First-principles data

Task: estimate the r2SCAN result for a free-standing 3.02 nm thick (0001) film of MoP (space group P-6m2) (19 atomic layers, both faces Mo-terminated, with 5.5 F atoms/nm² adsorbed in an ordered layer on the top face, 300 K, current along [11-20], by projection on atomic spheres).
Answer: share of the ballistic conductance carried by surface states (over 75% of their weight within 5 Å of the surface) 13 %